DFT results

cubic double perovskite NbCrSr2O6 (FM) was studied in HSE06 hybrid DFT, where its magnetic moment per atom equals 0.30 μB/atom.
HfVW2N2 (Amm2) was studied in optB86b-vdW, where its near-Fermi-level density of states (DOS, window half-width ≈ 0.2 eV) equals 0.563 states/eV per atom.